We ran r2SCAN + spin-orbit coupling on CaTiF6 (space group Fm-3m) and found that its valence split off energy is 0.032 eV, its valence spin splitting is 0.00 meV, its valence spin splitting coefficient α is 0.00 eV Å, its conduction split off energy is 0.036 eV and its conduction spin splitting is 0.00 meV.

When orthorhombic Fe3Pt5 (space group Cmmm) is calculated with DFT-r2SCAN, the states at the Fermi level per eV per atom of its element (Fe 3d) is 0.45 and the states at the Fermi level per eV per atom of its element (Pt 5d) is 0.28.